{"formula": "1T-TaS2", "xc": "optB88-vdW", "density of states within about 0.4 eV of the Fermi energy [states/eV per atom]": 0.470}